First-principles data

## gas-phase dissociative electron attachment e⁻ + LaCp3 → LaCp2 + Cp⁻
B2GP-PLYP-D3(BJ)//ωB97X-D3(BJ) results
remark: not checked against measurements
0 K thermochemical limit for the reaction: 2.59 eV

## gas-phase dissociative electron attachment e⁻ + CuCp(PH3) → Cu(PH3) + Cp⁻
ωB97M-V//ωB97X-D3(BJ) results
remark: not checked against measurements
0 K thermochemical limit for the reaction: 1.83 eV

## gas-phase ion-pair formation e⁻ + NiF(acac) → Ni(acac)⁺ + F⁻ + e⁻, acac: acetylacetonato
r2SCAN-D4//ωB97X-D3(BJ) results
remark: not checked against measurements
0 K thermochemical limit for the reaction: 8.61 eV

## gas-phase dissociative ionization e⁻ + AlMe(NMe2) → AlMe + NMe2⁺ + 2 e⁻
ωB97M-V//ωB97X-D3(BJ) results
remark: not checked against measurements; a ground state's spin is unsure; the ion is taken intact, though it has a lower isomer
0 K thermochemical limit for the reaction: 11.03 eV

## I-atom loss on electron ionization of gaseous LaI2(OH) (products: LaI(OH)⁺ + I + 2 e⁻)
ωB97M-V//ωB97X-D3(BJ) results
remark: not checked against measurements
0 K thermochemical limit for the reaction: 9.35 eV

## I-atom loss on electron ionization of gaseous SiHBrI2 (products: SiHBrI⁺ + I + 2 e⁻)
r2SCAN-D4//ωB97X-D3(BJ) results
remark: not checked against measurements
0 K thermochemical limit for the reaction: 10.50 eV

## the gas-phase dissociative electron attachment e⁻ + GeH2(SiH3) → GeH(SiH3) + H⁻
CCSD(T)//ωB97X-D3(BJ) results
remark: not checked against measurements
0 K thermochemical limit for the reaction: 1.85 eV

## gas-phase DEA reaction e⁻ + RhF → Rh⁻ + F
PBE0-D3(BJ)//ωB97X-D3(BJ) results
remark: not checked against measurements; an atom's spin-orbit lowering may be too small
0 K thermochemical limit for the reaction: 2.94 eV